Compound, Symmetry, System, Theory, Computed E_gap [eV], measured
H2CdO2, -, isolated sheet, HSE06@PBE, 3.86, -
tetragonal NaAuF4, I4/mcm, "(110) in-plane biaxial strain of +2%, no out-of-plane cell relaxation", PBEsol, 1.80, -
tetragonal Ba4PbHf5O15, P4/mmm, -, WC, 3.42, -
cubic Mg2TiO4, Fd-3m, in the unit cell of Mg2SiO4, PBE0, 7.30, -
orthorhombic Fe2TiO5, Cmc2_1, uniaxial [100] strain of +3%, LAK, 1.71, unstrained Fe2TiO5 (Cmcm): band gap = 2.2 eV
KInS2, R-3m, -, TASK, 3.33, -
orthorhombic MnFePtPd, Cmmm, under biaxial strain of +2% in the (001) plane, WC, 0.00, -
tetragonal Fe2Co3Ni3, P-4m2, -, r2SCAN+rVV10, 0.00, -